When the Vac_O–Na_Mg center in MgO (charge 0, spin 1/2, about C4v symmetry, nucleus: Mg with 5 O at 2.02 to 2.10 Å, 3.13 Å from the atom with the most spin, mean of 4 alike) is calculated with PBEsol on HSE06 geometries (remark: the isotropic part lacks core polarization), the isotropic HFCC of magnesium-25 is -13.7 MHz and the anisotropic ²⁵Mg hyperfine coupling constant b (A∥ = a + 2b) is -1.33 MHz.